DFT results

Sc6FeTe2 in P-62m, #189 by DFT (PBEsol) => E_f -0.67 eV atom⁻¹
CuInBr4 in C2/m, #12 by PBE+D3(BJ) => E_f -0.78 eV atom⁻¹
SnGe2S3 in Cm, #8 by PET-OMAD-S (machine-learned potential) => E_f -0.33 eV atom⁻¹
Pd3As2Se2 in C2/m by MACE-MPA-0 (machine-learned potential) => E_f -0.24 eV atom⁻¹